Calculated properties

At the RPBE//rev-vdW-DF2 level, the surface reaction cyclo[CCCHCHCHCH](ads) → cyclo[CCCCHCHCH](ads) + H(ads) on Ir(211) (remark: not checked against measurements) shows a reaction energy (each species adsorbed separately) of -0.19 eV.
According to HSE06-D3(BJ)//r2SCAN+rVV10, the etch step *Ti + *OH + HF(g) → *Ti-F + H2O(g) (HF turning OH into H2O; once the site has reacted with 1 HF) on bare anatase TiO2(001) (1.28 nm² slab cell) (remark: not checked against measurements) has a reaction energy (from the separated reactants to the separated products) of 0.28 eV and a reaction energy (from the separated reactants to the separated products, at the best site found) of -0.19 eV.
According to rev-vdW-DF2, MoO(OH)_ads → MoO2_ads + H_ads on silicon-terminated Mo3Si(110) (remark: this method puts whole depositions too far uphill) has a reaction energy (each species adsorbed separately) of -0.29 eV.
According to r2SCAN+rVV10//rev-vdW-DF2, the surface reaction Al(C2H5)Br2_ads → AlBr2_ads + C2H5_ads on Al3Ta(110), Al termination (remark: this method puts whole depositions too far uphill) has a reaction energy (each species adsorbed separately) of 0.62 eV.
At the optB88-vdW//rev-vdW-DF2 level, the reaction CH3C(O)O* → CH2C(O)O* + H* on Cu(111) (remark: not checked against measurements) shows a reaction energy (each species adsorbed separately) of 1.26 eV.
According to optB88-vdW//r2SCAN+rVV10, the reaction O-H* + Hf(NMe2)4 → O-Hf(NMe2)3* + HNMe2 (Hf(NMe2)4 = tetrakis(dimethylamido)hafnium) at a full inhibitor layer of butanethiol (bound by BuSH + OH* → C4H9S* + H2O; 3.1 per nm²) on a-Ta2O5 (4.7 OH/nm²) (in-plane cell area 1.27 nm²) (remark: not checked against measurements; one patch of a glass that a learned potential made; the slab has a lower form) has a reaction energy (from the separated reactants to the adsorbed products) of -1.98 eV and a reaction energy (from the separated reactants to the separated products) of -1.54 eV.
At the HSE06-D3(BJ)//r2SCAN+rVV10 level, the reaction GeCl4 → GeCl3* + Cl* (opening one of the surface's Si-Si bonds) on Si(100)-(2×1), with one Cl on each dimer atom (1.18 nm² cell) (remark: not checked against measurements) shows a reaction energy (from the separated reactants to the adsorbed products) of 1.11 eV.
According to r2SCAN+rVV10, the reaction N-H* + SiH3(NiPr2) → N-SiH2(NiPr2)* + H2 (SiH3(NiPr2) = (diisopropylamino)silane) on a-Si3N4 slab terminated by NH2 (4.3 nm⁻²) and NH (4.3 nm⁻²) (in-plane cell area 1.16 nm²) (remark: not checked against measurements; its edge-sharing tetrahedra may be unusually reactive; one patch of a glass that a learned potential made; the slab has a lower form) has a reaction energy (from the separated reactants to the adsorbed products) of -0.86 eV, a reaction energy (from the separated reactants to the separated products) of -0.84 eV, a reaction energy (from the separated reactants to the separated products, with the surface annealed) of -1.09 eV and a desorption energy of the gaseous product of 0.02 eV.
According to RPBE//rev-vdW-DF2, CH3CCH3(ads) → CH3CCH2(ads) + H(ads) on Si-terminated tetragonal WSi2(112) (remark: not checked against measurements) has a reaction energy (each species adsorbed separately) of -0.53 eV.
At the RPBE//rev-vdW-DF2 level, hydrogen atom transfer from adsorbed 1,3-cyclohexadiene to the Ru(10-15) surface to leave the adsorbed CH2CHCHCHCHCH ring (chd: 1,3-cyclohexadiene) (remark: not checked against measurements) shows a reaction energy (each species adsorbed separately) of -0.31 eV.
According to r2SCAN+rVV10//rev-vdW-DF2, the reaction Al(iPr-amd)Cl2* → Al(iPr-amd)Cl* + Cl* on Al/Ni-terminated NiAl(110) (iPr-amd: N,N'-diisopropylacetamidinate) (remark: this method puts whole depositions too far uphill) has a reaction energy (each species adsorbed separately) of -0.17 eV.
At the r2SCAN+rVV10//rev-vdW-DF2 level, the reaction Mo(EtCp)2* → Mo(cyclo[C(CHCH3)CHCHCHCH])(EtCp)* + H* on Mo(110) (remark: this method puts whole depositions too far uphill) shows a reaction energy (each species adsorbed separately) of -0.62 eV.
According to rev-vdW-DF2//r2SCAN+rVV10, the reaction F* + BF2* → BF3 (ligand's removal by a reducing agent's fragment; following BF3 → BF2* + F*; the grafted B is bonded to two W of the surface) on bare W(110) (1.13 nm² cell) (remark: not checked against measurements) has a reaction energy (to the separated products) of 0.51 eV, a reaction energy (to the adsorbed products, before desorption) of -0.10 eV and a desorption energy of the gaseous product of 0.61 eV.
According to rev-vdW-DF2, the dissociation of adsorbed CH3CHCH into adsorbed CH3CCH and H on Rh(111) (remark: not checked against measurements) has a reaction energy (each species adsorbed separately) of -0.45 eV.
According to r2SCAN+rVV10, the reaction HfCl4 → HfCl3* + Cl* on bare Pt(111) (1.07 nm² cell) (remark: not checked against measurements; its electronic state is in doubt) has a reaction energy (from the separated reactants to the adsorbed products) of -1.99 eV.
At the r2SCAN+rVV10//rev-vdW-DF2 level, the reaction SiH2OCH3* → SiHOCH3* + H* on Si-terminated ZrSi2(021) (axes c < a < b) (remark: not checked against measurements) shows a reaction energy (each species adsorbed separately) of -0.17 eV.
According to RPBE//r2SCAN+rVV10, the reaction PH3(g) → PH2* + H* (dissociative adsorption) at the two atoms of one dimer (bare Si and bare Si) on clean Si(001)-(2×1) surface with one C substituted just below the reaction site (in-plane supercell area 2.36 nm²) (remark: not checked against measurements) has a reaction energy (from the separated reactants to the product) of -1.89 eV.
At the HSE06-D3(BJ)//r2SCAN+rVV10 level, the reaction benzaldehyde → C7H6O(CH3)* (in which the surface's Si-C bond parts, with what it took from the surface in brackets) on amorphous SiO2 with a methylated surface, used as a model of SiOCH, having 2.8 Si-CH3 and 1.4 OH per square nanometer (in-plane cell area 1.45 nm²) (remark: not checked against measurements; one patch of a glass that a learned potential made; the slab may have a lower form) shows a reaction energy (from the separated reactants to the adsorbed products) of -1.76 eV.
According to optB88-vdW//rev-vdW-DF2, the reaction SiH3F* → SiH3* + F* on Si/Ti-terminated C54-TiSi2(131) (axes a < b < c) (remark: not checked against measurements) has a reaction energy (each species adsorbed separately) of -1.03 eV.
According to rev-vdW-DF2//r2SCAN+rVV10, the reaction Ga (adatom) + Al (top layer) → Ga (top layer) + Al (adatom) (an adatom's exchange into the top layer) on unpassivated clean AlN(11-20) surface (in-plane supercell area 1.07 nm²) (remark: not checked against measurements) has a reaction energy of 1.81 eV.
According to optB88-vdW//rev-vdW-DF2, NH2* + CH* formation from CHNH2* on the (210) plane of HfSi with a terminating Si layer (unit cell edges b < c < a) (remark: not checked against measurements) has a reaction energy (each species adsorbed separately) of -0.37 eV.
At the rev-vdW-DF2 level, the reaction CHCHCHCCH* → CHCHCH* + CHC* on Si-terminated IrSi(011) (axes b < a < c) (remark: not checked against measurements) shows a reaction energy (each species adsorbed separately) of 0.38 eV.
According to rev-vdW-DF2, AlClI2* dissociation to AlClI* + I* on the Al3Sc(111) surface exposing both Al and Sc (remark: this method puts whole depositions too far uphill) has a reaction energy (each species adsorbed separately) of -0.12 eV.
At the rev-vdW-DF2//r2SCAN+rVV10 level, the reaction Hf(NMe2)4 → Hf(NMe2)3* + NMe2* (dissociative adsorption) on clean monoclinic HfO2(-111) (in-plane supercell area 1.31 nm²) (remark: not checked against measurements; other bonds change too) shows a reaction energy (from the separated reactants to the product) of -2.46 eV.
At the r2SCAN+rVV10//rev-vdW-DF2 level, the dissociation of adsorbed CH2CCHC into adsorbed CHCCHC and H on Ni(111) (remark: not checked against measurements) shows a reaction energy (each species adsorbed separately) of -0.30 eV.
At the PBE0-D3(BJ) on r2SCAN+rVV10 geometries level, the reaction Si-Si + HF → Si-F + H-Si of one molecule with one Si-Si bond in hydrogenated a-Si containing 10 atomic percent hydrogen (represented by H12Si108) (at one representative 2.37 Å bond, attacked Si coordinated to 4 Si, leaving Si coordinated to 4 Si at 90°, 96° and 116° to that bond) (remark: the same calculation in r2SCAN+rVV10 missed its lab check on reaction energies; a learned potential made the glass; some cells of the glass have a lower form) shows a reaction energy (from the free gas and the empty glass, negative if favourable) of -0.39 eV.
At the rev-vdW-DF2 on r2SCAN+rVV10 geometries level, the reaction Si-O + H2 → Si-H + H-O of one molecule with one Si-O bond in methyl-terminated OSG (SiCOH) with Me/Si = 1.0 (Si22C22O33H66 cell) (for one representative 1.63 Å Si–O bond, attacked Si coordinated by 3 O and 1 C, leaving O by 2 Si, Si–O–Si angle 148°) (remark: the same calculation in r2SCAN+rVV10 missed its lab check on reaction energies; the glass is a bond-switching model) shows a reaction energy (from the free gas and the empty glass, negative if favourable) of 1.27 eV.
According to RPBE//rev-vdW-DF2, the reaction AlH(acac)* → Al(acac)* + H* on Al-terminated RuAl(100) (acac: acetylacetonate) (remark: this method puts whole depositions too far uphill) has a reaction energy (each species adsorbed separately) of 0.62 eV.
According to ωB97M-V//r2SCAN+rVV10, the reaction O-H* + MoO2Cl2 → O-MoO2Cl* + HCl at a full inhibitor layer of HCOOH (bound by HCOOH + OH* → CHO2* + H2O; 4.5 per nm²) on amorphous Al2O3 with 7.2 OH per nm² (1.11 nm² cell) (remark: not checked against measurements; one patch of a glass that a learned potential made; the slab has a lower form) has a reaction energy (from the separated reactants to the adsorbed products) of 0.34 eV and a reaction energy (from the separated reactants to the separated products) of 0.20 eV.
According to HSE06-D3(BJ)//r2SCAN+rVV10, the reaction Cl* + H* → HCl(g) (recombinative desorption) with one atom from each of two neighbouring top atoms that aren't dimerised (GeH-Cl and GeH-H) on H-terminated Ge(001)-(2×1) except at the reaction site (in-plane supercell area 2.56 nm²) (remark: not checked against measurements) has a reaction energy (to the separated products) of 0.58 eV, a reaction energy (to the adsorbed products, before desorption) of 0.39 eV and a desorption energy of the gaseous product of 0.19 eV.
At the RPBE//rev-vdW-DF2 level, the surface reaction Al(N(CH3)2)Cl2(ads) → AlCl2(ads) + N(CH3)2(ads) on Al-terminated γ-TiAl(110) (remark: this method puts whole depositions too far uphill) shows a reaction energy (each species adsorbed separately) of 0.34 eV.
At the r2SCAN+rVV10//rev-vdW-DF2 level, the reaction CH3CNCH3* → CH3NCCH2* + H* on Sc/Si-terminated ScSi(010) (axes c < a < b) (remark: not checked against measurements; the program warned about an electronic state) shows a reaction energy (each species adsorbed separately) of -0.33 eV.